DD-r2SCANH with spin-orbit coupling predicts that CaMg2MoO6 (No. 146) has a calculated band gap of 4.7 eV. r²SCAN gives the H interstitial in CoRh3 (No. 194) a binding energy of one added H atom of -0.18 eV, a volume that one added H atom takes up of 2.1 Å³, a change of the cell's net moment with one H atom added of -0.06 μB and a net moment lost on adding one H atom of 0.06 μB. r²SCAN gives Be4O7Zn3 (No. 4) a shear modulus of 96 GPa and a Young's modulus of 246 GPa. r²SCAN gives CuVMoTeO8 (P-1) a volume of 15 Å³ per atom. r²SCAN predicts that Ca5Ga19Si (No. 79) has a volume of 20 Å³ per atom. r²SCAN gives LaPdGa6 (P4/mmm) a volume of 19 Å³ per atom. r²SCAN predicts that the δ′-niobium(III) nitride(20-21) surface has a surface energy of 2.5 J/m². r2SCAN+rVV10 predicts that AuRh2Te4 (No. 2) has a shear modulus of 32 GPa and a Young's modulus of 87 GPa.